HfZrO4 (Pc), Ta on Hf's site next to interstitial O, polar orthorhombic phase, Hf and Zr in alternate (001) planes, charge -2, spin 1/2, about C1 symmetry, nucleus: O with 1 Ta at 2.12 Å, 2 Zr at 2.17 to 2.21 Å and 1 Hf at 2.27 Å, 2.12 Å from the atom with the most spin / HSE06 / oxygen-17 hyperfine interaction tensor eigenvalue closest to zero: 3.56 MHz / intermediate-magnitude principal value of the ¹⁷O hyperfine tensor: 4.33 MHz / ¹⁷O A-tensor eigenvalue of largest magnitude: -6.31 MHz / core contribution to the ¹⁷O Fermi contact term: 1.33 MHz
the gas-phase dissociative electron attachment e⁻ + TaCl4(NiPr2) → TaCl3(NiPr2)⁻ + Cl / B2GP-PLYP-D3(BJ)//ωB97X-D3(BJ) (remark: not checked against measurements; a ground state's spin is unsure) / thermochemical threshold at 0 K: 2.82 eV
Si-site Zn near the a-SiO2/a-InGaZnO4 interface, a-SiO2 side, 1.0 Å from interface 1, site with 4 O nearest neighbors / HISS (remark: one site in one model; not converged with the cell's size; the same calculation in HSE06 missed its lab check) / disproportionation energy U_eff for 2 D^q → D^(q+1) + D^(q−1), q = -1: 0.66 eV
niobium boride NbB2 (P6/mmm, hexagonal), V_Nb–H complex, H at a site neighboring 1 B / PBEsol on rescaled r²SCAN geometries (remark: not checked against measurements; the real crystal is probably full of vacancies, unlike this ideal one) / binding energy Eb between the vacancy and the H interstitial (zero-point vibrations omitted, positive if binding is favourable): 1.11 eV / H–vacancy binding energy (relative to interstitial H, positive for attraction, with r2SCAN ZPE correction): 1.15 eV
SnF4(001) slab, reaction Sn* + 4 F* + DME(g) → Sn vacancy + SnF4(DME)(g) (DME = 1,2-dimethoxyethane) at a top Sn atom (originally bonded to 6 F), 1.65 nm^2 surface supercell / r²SCAN+rVV10 (remark: not checked against measurements) / overall reaction energy, normalised to the number of atoms removed: 2.87 eV
Si3Ge (P-4m2) with As on 1.04% of the Si sites (3.8×10²⁰ cm⁻³), ordered alloy, periodic array of neutral dopants, site beside 2 Si and 2 Ge, at the undoped r2SCAN lattice, a competing form, moved to the site beside 4 Si, site symmetry -42m / r2SCAN (remark: not checked against measurements) / energy relative to the preferred form with site symmetry mm2: 0.05 eV / mean radius R1 of the first coordination shell of As: 2.432 Å / deviation of the arsenic position from the ideal site: 0.00 Å
gaseous Ru(EtCp)2, name: bis(ethylcyclopentadienyl)ruthenium / G0W0@ωB97X-D3(BJ)//ωB97X-D3(BJ) (remark: not checked against measurements) / ionisation energy of occupied level 7, counted from the highest, degenerate levels grouped: 12.1 eV / ionisation energy of occupied level 8, counted from the highest, degenerate levels grouped: 12.4 eV / ionisation energy of occupied level 9, counted from the highest, degenerate levels grouped: 13.0 eV / ionisation energy of occupied level 10, counted from the highest, degenerate levels grouped: 13.0 eV / ionisation energy of occupied level 11, counted from the highest, degenerate levels grouped: 13.4 eV / ionisation energy of occupied level 12, counted from the highest, degenerate levels grouped: 13.5 eV
intermetallic ScAl (Pm-3m, cubic), Bi(Sc) / r2SCAN / q_Bader(Bi): -0.90 e / magnetic moment on the Bi atom: 0 μ_B / defect relaxation volume: 9.7 Å3 / nearest Bi–Al separation: 3.07 Å / nearest Bi–Sc separation: 3.20 Å
amorphous indium zinc oxide with an atomic In:Zn ratio of 1:3, O atom (bonded to 4 Zn; 3.04 Å from the defect) at an O vacancy holding two H (charge 0; as two H on metals; the missing O was bonded to 1 In and 3 Zn; nearest metals In at 2.0 Å, Zn at 2.1 Å, Zn at 2.1 Å, Zn at 2.3 Å and In at 3.3 Å) / LAK on r²SCAN geometries (remark: such values missed their lab check; a learned potential made the glass) / ¹⁷O QCC (C_Q): 2.18 MHz
adsorbate-free Pt (111) facet, surface Pt atom (bonded to 9 Pt, and to C of the adsorbate; 0.1 Å above the adsorbate-free surface's top heavy atom) beside the adsorbed product of the step OMe* → H2C=O* + H* (earlier: OMe is adsorbed alone), coverage = 0.94/nm2 / RPBE ΔSCF on r²SCAN+rVV10 geometries (remark: the program warned about the relaxation's electronic state; the product may have lower forms) / binding energy of the Pt 4f7/2 photoemission line (zero at the Fermi level, calibrated using one measured line): 71.38 eV / ΔEB(Pt 4f7/2) relative to the substrate line: 0.32 eV
second transition state for cleavage of the Si-N bond in the silicon nitride cluster model Si(OH)3-NH2 by aqueous HF2⁻, 6 further explicit waters, etchant at 1 mol/L, associative path; at this point: Si-N breaks / ωB97M-V/SMD//B3LYP-D4 / Si(central)–N(leaving) Wiberg index: 0.05 / IAO-derived charge of the silicon center: 1.97 e / IAO partial charge of the leaving nitrogen atom: -0.86 e
α-quartz SiO2, H(i)-Vac(O) pair, spin magnetic moments of 0 and 1 μB in charge states +1 and 0, respectively / HSE06 (remark: one charge is never the lowest (negative U); other motions may carry the capture; one vibration describes it poorly; from an extrapolated curve; such barriers missed their lab check, and real ones can be far lower) / Marcus barrier for hole capture in charge state 0: 0.33 eV
gas-phase dissociation MnCp(CO)(N2) → MnCp(N2) + CO / ωB97M-V//ωB97X-D3(BJ) (remark: not checked against measurements; a ground state's spin is unsure) / bond strength (BDE, 0 K): 0.96 eV
CaF2(111) slab, reaction Ca* + 2 F* + 2 C2H6(g) → Ca vacancy + Ca(C2H5)2(g) + 2 HF(g) at a top Ca atom (originally bonded to 7 F), 1.52 nm^2 surface supercell / r²SCAN+rVV10 (remark: this method missed its lab check on which materials etch) / overall reaction energy, normalised to the number of atoms removed: 12.35 eV
two-HF pathway for Ti–O cleavage in the Ti(OH)3-OTi(OH)3 model of TiO2 in aqueous solution, pathway with the new ligand coordinating to the metal first, 3 additional explicit waters, preformed etchant complex at 1 mol/L / ωB97M-V/C-PCM//B3LYP-D4 (remark: this method missed its lab check; includes the metal's uptake of water; the metal may hold too few waters; forms with a further bridge, which can be much lower, were left out) / G_rel of the product complex (25 °C, reference: infinitely separated reactants): -50.3 kJ mol⁻¹
V2N (P-31m), Fe migration by the vacancy mechanism, on V's site, paired with a vacancy of V / RPBE on r²SCAN geometries (remark: not checked against measurements; activation energies built on it missed their lab check) / migration energy in the (001) plane: 2.40 eV / upper bound on the 3D migration barrier: 2.63 eV / highest saddle-point energy for solute jumps, relative to the most stable solute–vacancy pair: 1.78 eV
Er-doped polar orthorhombic Hf0.5Zr0.5O2 (Pca2₁) with Er on 6.25% of cation sites and charge-compensating vacancies on 1.56% of O sites, (001) layer under equibiaxial strain of -2%, one Hf15Zr15Er2O63 special quasi-random cell, domain-wall-free polarization reversal through the tetragonal phase / HSE06 on r²SCAN+rVV10 geometries (remark: not checked against measurements) / switching barrier Eb: 41.7 meV per formula unit
amorphous In-Zn oxide (In:Zn = 5:1), In atom (bonded to 5 O; to 6 O without the defect; 2.39 Å from the defect) at an O vacancy with one H 3.4 Å away (charge -1; as H on metal; the missing O was bonded to 3 In and 1 Zn; the metals nearest to the vacant site are In at 1.7 Å, In at 2.0 Å, In at 2.4 Å, In at 2.5 Å and Zn at 3.7 Å) / LAK on r²SCAN geometries (remark: such values missed their lab check, which had only other elements; a learned potential made the glass; the structure isn't a minimum in HSE06; it may ionize in a larger cell; metals trap two of the electrons, and in HSE06 such forms are almost never as stable as charge +1) / ¹¹⁵In quadrupolar coupling constant C_Q: 310 MHz
1L-NbOI2 (NbOI2-type), biaxial strain of +4%, optimized from a polar starting geometry / r²SCAN+rVV10 (remark: not checked against measurements) / σ^2D along the metal–oxygen chain axis (positive if tensile): 2.74 N/m / 2D stress along the halogen-bridging direction, tension positive: 2.66 N/m
vapor-phase oxidative addition (OA) step PtCl2(CO) + PH3 → PtH(PH2)Cl2(CO) / ωB97X-D3(BJ) (remark: a species has a lower, rearranged form; the bond is only partly broken in the product) / Hirshfeld charge on Pt in the product: 0.33 e
zincblende GaAs (F-43m, cubic), Vac(As)-Zn(Ga) pair, charge +1, spin 1/2, about Cs symmetry, nucleus: Ga with 3 As at 2.40 to 2.41 Å, 4.24 Å from the atom with the most spin, mean of 2 alike / HSE06 (remark: this charge is never the stable one; the isotropic part lacks core polarization) / smallest-magnitude principal value of the ⁶⁹Ga hyperfine tensor: 6.36 MHz / middle principal value of A(⁶⁹Ga) by magnitude: 6.64 MHz / ⁶⁹Ga principal hyperfine coupling constant (largest in magnitude): 48.7 MHz
amorphous In-Ga-Zn-O (In:Ga:Zn = 2:1:3), O atom (bonded to 2 In and 1 Ga; 2.94 Å from the defect) at an O vacancy (charge +2; the missing O was bonded to 1 In and 3 Zn; nearest metals Zn at 1.9 Å, Zn at 2.1 Å, In at 2.5 Å, Zn at 2.6 Å and Zn at 3.1 Å) / HSE06 on r²SCAN geometries (remark: such values missed their lab check; a learned potential made the glass) / ¹⁷O QCC (C_Q): 5.61 MHz
superlattice of alternating (111) layers of perovskite SrZrO3 and BaZrO3, 3/1 stacking of cation planes, stress-free, space group P21, pseudocubic axes a ≤ b ≤ c, single domain, 0 K, fixed strain / r²SCAN+rVV10 with PBEsol's Born charges and ε∞ (remark: not checked against measurements; the cell is polar, so this may be a frozen ferroelectric's response) / average static dielectric constant: 36.8 / total (electronic + ionic) out-of-plane dielectric constant: 39.6 / static εr (E ∥ a): 37.7 / static εr along b: 36.4 / static dielectric constant along c: 36.4
reaction Ir(acac)(CO)2* + O* → Ir(acac)(CO)* + CO2* on Ir(100), acac: acetylacetonate / harmonic transition-state theory on RPBE//rev-vdW-DF2 (remark: only an estimate, as no saddle converged) / common logarithm of the rate constant of the forward reaction in s⁻¹ per site, at 200 °C and unit coverages: -0.9 / common logarithm of the rate constant of the forward reaction in s⁻¹ per site, at 300 °C and unit coverages: 1.4 / common logarithm of the rate constant of the forward reaction in s⁻¹ per site, at 400 °C and unit coverages: 3.0 / log10 kb (s⁻¹ per site, unit coverages) at 300 °C: 6.4